First-principles data

## BaSrTi2O6 (Fm-3m)
GGA-PBEsol results
average volume per atom: 12 Å³ per atom

## Ti3Ni3GeSi2 (P-6)
GGA-PBEsol results
average volume per atom: 13 Å³ per atom